DFT results

| Formula | Space group | System | Method | Mean Tl 4f7/2 core-level shift due to screening [eV] |
|---|---|---|---|---|
| TlSb2O6 | P-31m | element: Tl | r2SCAN | -0.44 |